compound; case; method; remark; highest harmonic wavenumber of H [cm-1]; Q_B(H) [e]
an O vacancy holding one H in amorphous InGaZnO4 of low density (4.75 g/cm³); charge -1, with H bonded to Ga at 1.54 Å, and 2.62 Å from the nearest O; r²SCAN; "a learned potential made the glass; this method's wavenumbers just missed their lab check"; 1960; -0.41